Computed values

Crystal; Symmetry; System; Theory; Remark; Result
Ba3AlSb2SO8; Cm; middle pair; DFT (PBEsol); -; average DOS within approximately ±0.4 eV of the Fermi level 0.091 states/eV per atom
rhombohedral CaAl2B2O7; #155; -; DFT (LDA); -; "calculated maximum gap around the Fermi energy 4.666 eV; calculated energy gap between occupied and unoccupied states 4.666 eV"
tetragonal FeRh3Al2; #123; -; DFT (PBEsol); -; "polycrystalline shear wave velocity 3.383 km s⁻¹; Debye temperature from elastic constants 477.5 K"
InGaS3; P61; Sn substituting for In, 1 in 6; DFT (r2SCAN); -; "total magnetization of the cell 1 μ_B; maximum local spin moment 0.204 μ_B"
tetragonal BaFe2Se4; #87; -; SevenNet-l3i5 (machine-learned potential); not the ground state; atomic volume 24.1 Å³ per atom
cubic TiMo2Al; #216; -; EAM (force field); -; bulk modulus B_0 137 GPa
Al; -; thin film exposing the (0001) face, with a thickness of about 14 Å; hybrid DFT (HSE06); -; calculated VBM–CBM gap 0.00 eV
(10-10) hexagonal RbNiBr3 surface; #194; 18.8 Å thick film; WC; "not the ground state; doubtful: it includes the strain energy of another functional's geometry"; γ_surf 0.13 J m-2